Calculated properties

surface with F-Si-O-Si-H dimer units at a strain of −1% / DFT (PBE) / strain plus steric repulsion energy: 0.05 eV per dimer / IE: 5.56 eV